- AlTiZr2 [P4/mmm], lattice fixed to that of MgZr2Ti: LDA density of states within about 0.2 eV of the Fermi level 1.190 states/eV per atom, mean Fermi velocity 2.567 10⁵ m/s
- C3MoTa2W [R3m]: r²SCAN volume 11.8 Å³ per atom
- Bi2CsF7 [Cmmm], under an applied pressure of 5 GPa: HSE calculated smallest direct gap 5.008 eV
- NV2Zr [P4/nmm]: SevenNet-l3i5 (machine-learned potential) (remark: without LO-TO splitting) highest zone-center phonon frequency 538 cm⁻¹
- AgCuGa2Pt4 [Cmmm]: r²SCAN (remark: doubtful: the cell and its end members may not have kept one structure) energy of mixing from Pt2CuGa and Pt2AgGa in the I4/mmm structure 11.06 meV/atom
- ordered SnS0.25Se0.25Te0.5 [R3m]: r²SCAN mean electron effective mass 0.18 electron masses
- N3TiW2 [R32]: PET-MAD-S 1.6 (machine-learned potential) volume 10.0 Å³ per atom
- Cl6GaIn2Rb [R3]: HSE calculated smallest direct gap 4.060 eV, hole mass (harmonic mean over directions) 2.785 m_e, elastic constant C11 14.36 GPa, elastic constant C12 25.38 GPa, elastic constant C13 12.20 GPa, elastic constant C33 3.10 GPa